DFT results

[PBE+D3(BJ)] Pt2Sn2S7Se (P3m1), biaxially strained by -2.25% in the (0001) plane, cell otherwise fixed: electron effective mass = 0.38 m_e
[DFT (LDA)] Cd2HgZnS4 (Cm): electron effective mass = 0.10 m_e